Relaxed structures from a DFT study of a free-standing (010) film of 10 cation layers cut from θ (C2/m) Al2O3; indexed on a 11.8 × 2.9 × 5.6 Å cell, with 3 H2O taken up on each face per 64 Å² cell

They can include metastable forms, forms that only their symmetry keeps from distorting, and reference structures, such as a clean host or a free molecule. Many lattices were held, and may come from another functional. Learned potentials proposed many of the starting structures, and made any amorphous part.

A film (40 Al, 12 H and 66 O atoms), relaxed in r2SCAN+rVV10:
118
Lattice="5.6099 0 0 2.7547 11.4199 0 0 0 31.3" pbc="T T F"
H 4.938 5.72 7.022
H 1.959 5.51 7.128
O 5.731 5.317 7.389
O 2.8 5.655 7.596
H 3.09 10.286 7.589
O 2.722 9.446 7.872
H 3.511 4.167 8.347
H 4.064 8.36 8.557
H 3.104 0.056 8.82
Al 5.634 4.618 8.948
Al 2.644 6.686 8.975
O 1.523 0.15 9.074
O 4.042 3.778 9.094
O 6.819 11.395 9.11
O 1.399 3.524 9.162
O 4.172 7.592 9.161
O 6.891 7.752 9.224
Al 7.228 9.53 9.248
Al 1.33 1.813 9.499
O 5.619 5.633 10.419
Al 2.823 3.901 10.547
O 2.698 5.726 10.485
Al 5.529 7.522 10.464
O 5.681 9.473 10.519
Al 4.206 10.486 10.494
Al 4.179 0.958 10.602
O 5.686 1.802 10.725
O 2.715 1.975 10.666
O 2.662 9.694 10.685
Al 5.573 4.71 11.925
Al 2.789 6.736 11.936
O 1.474 3.723 12.02
O 4.018 3.898 11.981
O 4.363 7.51 11.952
O 6.886 7.703 12.005
O 4.232 11.389 12.036
O 4.13 0.04 12.085
Al 7.046 9.611 12.079
Al 1.31 1.805 12.169
Al 2.854 3.93 13.444
O 5.65 5.655 13.409
O 2.725 5.781 13.425
Al 5.516 7.512 13.422
Al 4.188 1.029 13.526
O 2.675 1.992 13.504
O 5.681 9.432 13.466
O 2.61 9.579 13.517
Al 4.164 10.382 13.476
O 5.739 1.842 13.555
O 1.501 3.737 14.92
O 4.035 3.885 14.882
Al 5.592 4.689 14.869
Al 2.781 6.751 14.89
O 4.341 7.547 14.883
O 6.868 7.692 14.919
O 4.213 11.357 14.945
O 4.146 0.049 14.972
Al 1.328 1.798 14.982
Al 7.041 9.61 14.961
Al 2.858 3.914 16.318
O 5.65 5.663 16.328
Al 5.511 7.522 16.339
Al 4.204 1.022 16.431
O 5.761 1.827 16.418
O 2.686 1.975 16.38
O 2.728 5.775 16.356
O 5.684 9.439 16.381
O 2.601 9.584 16.417
Al 4.161 10.38 16.41
O 4.057 3.87 17.745
O 1.511 3.72 17.797
Al 5.608 4.682 17.774
Al 2.778 6.75 17.824
O 4.332 7.552 17.783
O 6.87 7.7 17.835
O 4.147 0.056 17.891
Al 1.332 1.782 17.856
Al 7.036 9.62 17.878
O 4.216 11.351 17.875
Al 2.877 3.906 19.132
O 5.667 5.672 19.215
Al 5.506 7.521 19.221
O 5.779 1.814 19.319
O 2.713 1.989 19.28
O 2.71 5.742 19.265
O 5.665 9.429 19.295
O 2.578 9.621 19.348
Al 4.224 1.002 19.375
Al 4.152 10.396 19.364
O 1.472 3.737 20.634
O 4.111 3.909 20.575
O 4.28 7.438 20.615
Al 5.617 4.753 20.698
Al 1.363 1.811 20.753
Al 2.736 6.646 20.807
O 6.871 7.658 20.782
Al 7.022 9.61 20.836
O 4.243 11.406 20.816
O 4.178 0.079 20.881
Al 2.857 3.899 21.801
O 2.788 2.188 22.139
Al 5.323 7.602 22.052
O 5.66 9.38 22.077
O 2.769 9.54 22.14
O 5.754 1.935 22.206
O 2.664 5.562 22.226
O 5.732 5.737 22.191
Al 4.297 10.446 22.326
Al 4.162 1.094 22.352
H 6.693 5.656 22.481
H 2.877 8.772 22.744
H 0.675 1.547 22.953
O 4.22 7.685 23.428
O 1.387 0.057 23.704
H 3.851 6.845 23.712
O 4.065 0.395 23.911
H 2.228 0.201 24.173
H 7.614 11.412 24.278

A film (40 Al, 12 H and 66 O atoms), relaxed in r2SCAN+rVV10:
118
Lattice="5.6099 0 0 2.7547 11.4199 0 0 0 31.2" pbc="T T F"
H 4.807 5.63 6.98
H 1.943 5.736 7.039
H 5.746 1.21 7.202
O 5.613 5.696 7.51
O 2.796 5.877 7.477
O 0.52 2.002 7.579
H 3.545 4.021 8.273
H 4.843 7.314 8.31
H 5.25 11.328 8.76
Al 5.661 4.68 8.916
Al 2.71 6.779 8.943
O 6.862 11.268 9.015
O 4.078 3.849 9.071
O 4.294 7.646 9.057
O 6.952 7.893 9.096
O 4.306 11.409 9.087
Al 1.207 1.888 9.165
O 1.449 3.702 9.236
Al 7.042 9.609 9.45
Al 4.161 0.951 10.409
O 5.641 5.691 10.412
O 2.719 5.813 10.435
O 2.676 1.952 10.485
Al 2.797 3.923 10.471
Al 5.535 7.516 10.512
O 5.706 1.748 10.574
O 5.657 9.436 10.623
Al 4.185 10.439 10.565
O 2.678 9.592 10.685
O 4.007 3.914 11.904
Al 5.575 4.703 11.88
Al 2.788 6.739 11.924
O 4.137 0.042 11.963
Al 1.313 1.807 12
O 1.477 3.731 11.97
O 4.348 7.535 11.951
O 6.88 7.702 11.99
O 4.223 11.379 12.035
Al 7.047 9.624 12.119
Al 4.197 1.039 13.41
O 5.752 1.844 13.447
O 2.68 1.992 13.411
Al 2.848 3.915 13.377
O 5.639 5.654 13.367
O 2.72 5.776 13.396
Al 5.51 7.506 13.416
O 5.686 9.441 13.462
O 2.619 9.583 13.509
Al 4.169 10.395 13.48
O 4.029 3.88 14.827
Al 5.586 4.681 14.823
O 4.149 0.067 14.884
Al 1.323 1.809 14.891
O 1.498 3.735 14.862
Al 2.775 6.746 14.859
O 4.331 7.551 14.857
O 6.864 7.694 14.888
Al 7.034 9.626 14.944
O 4.213 11.373 14.926
O 5.759 1.838 16.348
O 2.68 1.982 16.321
Al 2.854 3.909 16.264
O 5.644 5.663 16.28
O 2.722 5.772 16.32
Al 5.507 7.522 16.308
O 5.679 9.45 16.345
Al 4.201 1.035 16.353
O 2.597 9.597 16.383
Al 4.156 10.393 16.385
O 1.505 3.725 17.746
O 4.051 3.872 17.697
Al 5.601 4.684 17.728
O 4.324 7.558 17.742
O 4.142 0.071 17.823
Al 1.324 1.792 17.793
Al 2.771 6.753 17.784
O 6.864 7.707 17.792
Al 7.028 9.634 17.84
O 4.21 11.363 17.842
Al 2.869 3.91 19.082
O 2.705 1.996 19.229
O 2.701 5.747 19.223
O 5.659 5.678 19.168
Al 5.499 7.527 19.181
Al 4.217 1.012 19.312
O 5.772 1.824 19.263
O 5.657 9.439 19.25
O 2.57 9.633 19.304
Al 4.144 10.406 19.327
O 4.103 3.916 20.527
O 1.464 3.745 20.584
O 4.271 7.446 20.571
Al 1.355 1.82 20.698
Al 5.609 4.759 20.651
O 6.862 7.667 20.736
O 4.169 0.09 20.822
Al 2.727 6.653 20.763
Al 7.013 9.622 20.792
O 4.234 11.416 20.776
Al 2.848 3.906 21.752
Al 5.314 7.611 22.008
O 5.651 9.389 22.031
O 2.777 2.195 22.089
O 5.723 5.745 22.142
O 2.761 9.551 22.094
O 5.744 1.947 22.152
O 2.655 5.568 22.182
Al 4.153 1.104 22.294
Al 4.288 10.457 22.286
H 6.683 5.662 22.434
H 2.864 8.782 22.699
H 0.664 1.563 22.9
O 4.211 7.693 23.384
O 1.374 0.066 23.664
H 3.844 6.852 23.667
O 4.056 0.4 23.852
H 2.216 0.215 24.129
H 4.852 0.002 24.22

A film (40 Al, 12 H and 66 O atoms), relaxed in r2SCAN+rVV10:
118
Lattice="5.6099 0 0 2.7547 11.4199 0 0 0 31.3" pbc="T T F"
H 1.971 5.852 7.007
H 4.738 5.655 7.119
O 2.811 6.06 7.434
H 5.292 1.133 7.589
O 5.592 5.728 7.578
O 5.655 1.974 7.878
H 4.846 7.341 8.376
H 4.274 3.046 8.579
H 5.252 11.362 8.841
Al 5.697 4.726 8.983
Al 2.719 6.8 8.973
O 1.537 0.024 9.133
O 4.301 7.668 9.13
O 6.834 11.271 9.096
O 1.463 3.676 9.242
O 4.189 3.799 9.202
O 6.95 7.896 9.183
Al 1.13 1.893 9.266
Al 7.028 9.608 9.525
O 2.741 5.793 10.449
Al 4.149 0.936 10.514
O 2.67 1.946 10.543
Al 2.823 3.903 10.484
O 5.659 5.699 10.487
Al 5.534 7.523 10.578
Al 4.177 10.461 10.625
O 5.695 1.726 10.702
O 5.644 9.448 10.693
O 2.671 9.616 10.75
Al 5.567 4.691 11.941
O 1.469 3.722 12.022
O 3.993 3.917 11.97
Al 2.785 6.714 11.959
O 4.341 7.525 12.009
O 6.883 7.698 12.044
O 4.125 0.031 12.056
Al 1.311 1.808 12.094
O 4.225 11.379 12.109
Al 7.047 9.615 12.195
Al 2.84 3.915 13.434
O 5.634 5.646 13.429
O 2.708 5.773 13.446
Al 4.193 1.036 13.496
O 5.747 1.84 13.533
O 2.676 1.99 13.483
Al 5.503 7.495 13.478
O 5.682 9.428 13.529
Al 4.168 10.387 13.549
O 2.617 9.576 13.582
O 1.491 3.731 14.93
O 4.019 3.88 14.889
Al 5.579 4.676 14.887
Al 2.767 6.738 14.914
O 4.325 7.541 14.919
O 4.143 0.058 14.963
Al 1.318 1.805 14.97
O 6.857 7.686 14.953
Al 7.03 9.616 15.016
O 4.21 11.366 14.996
Al 2.847 3.906 16.328
O 5.637 5.656 16.346
Al 4.194 1.029 16.429
O 5.752 1.832 16.423
O 2.675 1.977 16.39
O 2.715 5.768 16.381
Al 5.5 7.515 16.373
O 5.672 9.441 16.413
O 2.591 9.589 16.455
Al 4.151 10.386 16.455
O 1.498 3.719 17.814
O 4.044 3.868 17.763
Al 5.595 4.679 17.795
Al 2.764 6.747 17.847
O 4.318 7.551 17.809
O 4.135 0.064 17.897
Al 1.318 1.787 17.866
O 6.857 7.7 17.86
Al 7.022 9.626 17.911
O 4.204 11.358 17.911
Al 2.863 3.906 19.149
O 5.652 5.672 19.235
Al 5.491 7.521 19.247
O 5.765 1.818 19.335
O 2.699 1.991 19.299
O 2.695 5.742 19.288
O 5.65 9.432 19.319
Al 4.21 1.006 19.384
O 2.564 9.627 19.376
Al 4.138 10.401 19.397
O 4.096 3.911 20.595
O 4.264 7.44 20.639
O 1.457 3.74 20.654
Al 5.602 4.754 20.719
Al 1.348 1.815 20.769
Al 2.72 6.648 20.829
O 6.856 7.662 20.805
O 4.229 11.411 20.845
O 4.163 0.084 20.895
Al 7.007 9.616 20.863
Al 2.842 3.902 21.82
Al 5.307 7.605 22.076
O 5.644 9.384 22.102
O 5.739 1.939 22.225
O 2.772 2.191 22.159
O 2.648 5.564 22.249
O 5.716 5.739 22.211
O 2.755 9.546 22.166
Al 4.147 1.099 22.366
Al 4.283 10.452 22.356
H 6.677 5.657 22.502
H 2.862 8.776 22.768
H 0.659 1.55 22.971
O 4.204 7.686 23.452
O 1.367 0.066 23.732
H 3.835 6.845 23.732
O 4.047 0.395 23.923
H 2.209 0.216 24.196
H 7.595 11.414 24.293

A film (40 Al, 12 H and 66 O atoms), relaxed in r2SCAN+rVV10:
118
Lattice="5.6099 0 0 2.7547 11.4199 0 0 0 31.2" pbc="T T F"
H 4.815 5.616 6.985
H 1.953 5.719 7.032
H 5.753 1.204 7.199
O 5.618 5.689 7.518
O 2.805 5.866 7.466
O 0.528 1.996 7.576
H 3.555 4.003 8.277
H 4.853 7.294 8.305
H 5.257 11.322 8.753
Al 5.668 4.67 8.924
Al 2.718 6.768 8.932
O 4.304 7.633 9.049
O 6.868 11.261 9.011
O 4.087 3.837 9.076
O 6.961 7.884 9.09
O 4.314 11.402 9.08
Al 1.214 1.882 9.162
O 1.459 3.694 9.235
Al 7.049 9.601 9.442
Al 4.168 0.945 10.405
O 5.649 5.679 10.421
O 2.726 5.803 10.424
O 2.682 1.944 10.484
Al 2.804 3.913 10.475
Al 5.542 7.506 10.504
O 5.712 1.741 10.57
O 5.664 9.427 10.616
Al 4.192 10.433 10.557
O 2.685 9.585 10.679
O 4.012 3.904 11.91
Al 5.58 4.692 11.893
Al 2.794 6.729 11.909
O 4.354 7.526 11.942
O 4.143 0.037 11.959
Al 1.318 1.803 11.999
O 1.483 3.722 11.97
O 6.886 7.694 11.984
O 4.229 11.375 12.026
Al 7.052 9.618 12.109
Al 4.202 1.038 13.405
O 5.757 1.841 13.444
O 2.684 1.987 13.412
Al 2.853 3.905 13.39
O 5.642 5.641 13.384
O 2.723 5.764 13.377
Al 5.516 7.494 13.403
O 5.69 9.436 13.453
O 2.624 9.578 13.499
Al 4.173 10.394 13.47
O 4.029 3.871 14.846
Al 2.776 6.734 14.832
O 4.333 7.54 14.839
O 4.153 0.069 14.881
Al 1.325 1.815 14.894
O 1.501 3.73 14.87
Al 5.587 4.67 14.851
O 6.865 7.686 14.873
Al 7.035 9.628 14.925
O 4.217 11.377 14.912
Al 4.204 1.045 16.348
O 2.68 1.985 16.328
Al 2.856 3.901 16.305
O 5.637 5.647 16.317
O 2.718 5.758 16.286
Al 5.511 7.508 16.274
O 5.68 9.449 16.325
O 5.762 1.844 16.352
O 2.603 9.595 16.36
Al 4.16 10.4 16.367
Al 2.762 6.742 17.729
O 4.312 7.557 17.699
O 6.856 7.7 17.745
O 4.149 0.074 17.814
Al 1.328 1.81 17.809
O 1.497 3.728 17.787
O 4.034 3.874 17.755
Al 5.589 4.677 17.793
Al 7.029 9.641 17.796
O 4.213 11.371 17.821
Al 5.493 7.517 19.089
O 2.698 1.993 19.228
Al 2.863 3.912 19.2
O 5.648 5.679 19.24
O 2.706 5.76 19.173
O 5.66 9.441 19.215
Al 4.211 1.023 19.305
O 5.779 1.811 19.288
O 2.581 9.61 19.256
Al 4.142 10.406 19.289
O 4.25 7.551 20.52
O 4.078 3.974 20.629
Al 2.744 6.702 20.641
O 6.882 7.708 20.582
Al 1.376 1.802 20.723
O 1.499 3.772 20.715
Al 7.003 9.63 20.694
O 4.142 0.036 20.777
Al 5.623 4.771 20.794
O 4.209 11.332 20.775
Al 5.497 7.535 21.756
O 2.722 2.021 21.964
Al 2.966 3.834 22.036
O 5.704 1.877 22.123
O 2.622 5.734 22.118
O 5.584 9.252 22.108
O 2.631 9.503 22.149
O 5.677 5.875 22.188
Al 4.122 1.045 22.275
Al 4.217 10.367 22.267
H 1.678 5.814 22.445
H 0.626 1.709 22.922
H 7.691 9.842 22.893
O 3.652 3.72 23.623
O 4.171 0.026 23.68
O 4.129 11.27 23.732
H 4.037 4.512 23.999
H 4.973 0.1 24.215
H 4.982 11.417 24.166

A film (40 Al, 12 H and 66 O atoms), relaxed in r2SCAN+rVV10:
118
Lattice="5.6099 0 0 2.7547 11.4199 0 0 0 30.3" pbc="T T F"
H 6.436 6.493 6.978
H 3.167 10.177 7.031
H 5.131 1.185 7.246
O 5.623 2 7.4
O 6.904 5.752 7.389
O 2.757 9.373 7.357
H 3.928 8.238 7.949
H 4.429 3.164 7.975
H 5.388 11.417 8.418
O 4.27 3.994 8.502
Al 5.886 4.744 8.547
O 4.099 7.398 8.461
O 1.6 0.073 8.612
Al 2.467 6.669 8.551
O 6.807 11.336 8.596
O 1.558 3.606 8.748
O 6.826 7.86 8.745
Al 7.245 9.614 8.737
Al 1.155 1.857 8.763
Al 4.182 0.923 10.032
Al 2.898 3.854 10.005
O 2.711 5.711 9.988
O 5.658 5.713 9.993
Al 5.493 7.568 10.018
O 2.739 1.966 10.063
O 5.63 9.449 10.097
Al 4.195 10.472 10.083
O 5.714 1.755 10.195
O 2.672 9.642 10.191
O 1.494 3.722 11.522
O 4.041 3.904 11.463
Al 5.6 4.703 11.461
Al 2.775 6.717 11.459
O 4.333 7.513 11.465
O 6.879 7.693 11.521
O 4.136 0.027 11.552
Al 1.328 1.813 11.596
Al 7.037 9.608 11.585
O 4.236 11.394 11.572
Al 2.861 3.909 12.939
O 5.646 5.654 12.937
O 2.725 5.763 12.931
Al 5.512 7.507 12.943
Al 4.206 1.03 12.984
O 5.756 1.844 13.023
O 2.692 1.992 12.976
O 5.678 9.425 12.981
O 2.611 9.574 13.018
Al 4.163 10.384 13
O 4.152 0.054 14.444
O 1.503 3.731 14.423
O 4.035 3.876 14.389
Al 5.592 4.677 14.397
Al 2.777 6.74 14.389
O 4.334 7.542 14.391
O 6.866 7.686 14.422
Al 1.328 1.805 14.46
Al 7.039 9.614 14.456
O 4.216 11.365 14.453
Al 2.858 3.903 15.839
O 2.724 5.763 15.846
Al 5.511 7.514 15.843
Al 4.203 1.031 15.902
O 5.761 1.832 15.91
O 2.683 1.977 15.876
O 5.644 5.654 15.855
O 5.684 9.441 15.876
O 2.606 9.586 15.908
Al 4.163 10.387 15.909
O 1.493 3.715 17.322
O 4.039 3.864 17.276
Al 5.59 4.677 17.315
Al 2.777 6.744 17.298
O 4.329 7.554 17.281
O 6.872 7.703 17.318
O 4.149 0.054 17.362
Al 1.325 1.798 17.36
Al 7.039 9.62 17.355
O 4.215 11.364 17.367
Al 2.857 3.895 18.702
O 2.704 5.734 18.727
O 5.659 5.681 18.747
Al 5.512 7.52 18.713
Al 4.195 1.005 18.837
O 5.754 1.804 18.835
O 2.691 1.985 18.776
O 5.671 9.435 18.778
O 2.608 9.614 18.833
Al 4.165 10.411 18.84
O 4.081 3.953 20.104
O 4.268 7.485 20.108
O 1.446 3.742 20.236
Al 2.745 6.656 20.216
O 6.92 7.679 20.202
Al 1.288 1.854 20.294
Al 5.613 4.785 20.267
Al 7.057 9.56 20.28
O 4.229 11.417 20.31
O 6.893 11.415 20.306
Al 3.03 3.851 21.536
O 2.628 2.102 21.55
Al 5.305 7.514 21.562
O 5.724 9.268 21.553
O 2.585 5.635 21.687
O 5.742 5.792 21.703
Al 4.473 10.459 21.748
Al 3.909 0.964 21.751
O 5.526 1.714 21.796
O 2.841 9.73 21.837
H 1.552 5.711 21.881
H 5.366 2.544 22.324
H 3.011 8.891 22.35
O 4.172 3.708 22.899
O 4.183 7.755 22.941
O 5.645 11.376 22.91
H 4.663 4.523 23.054
H 3.772 6.951 23.267
H 6.113 10.636 23.322
